formula; space group; system; method; result
Li2Cs2Br3Cl; P4mm; -; DFT-PBE; computed band gap 4.1 eV
Si9C; Imm2; -; DFT-PBEsol; lowest optical phonon at the zone centre (negative if imaginary) 115.8 cm⁻¹
NiCu; P-6m2; -; DFT (LDA); "density of states within about 0.2 eV of the Fermi level 0.854 states/eV per atom; mean Fermi velocity 3.378 10⁵ m/s; largest spin moment on one atom 0.000 μB"
SiGe(100) slab; Iba2; 6.8 Å film with H-terminated surfaces; revPBE; electron affinity 3.6 eV